HSE12s run on MgZrZn2, (110) film, about 12 Å thick, with Ag for the outermost Mg finished: D(E) averaged from about 0.2 eV below to about 0.2 eV above EF = 0.490 states/eV per atom
r2SCAN+SOC run on Ba2CaAu intermetallic (R3m), (11-20) facet, 8.9 Å film finished: D(E) averaged from about 0.2 eV below to about 0.2 eV above EF = 1.152 states/eV per atom
MS1 run on YPdAl (Pnma), (001) surface, 11.5 Å film finished: D(E) averaged from about 0.2 eV below to about 0.2 eV above EF = 0.677 states/eV per atom
LDA run on Ni(111) surface, 6.0 Å film finished: D(E) averaged from about 0.2 eV below to about 0.2 eV above EF = 1.971 states/eV per atom, spin polarization near the Fermi level = -82.92 %, highest spin moment of any atom = 0.706 μB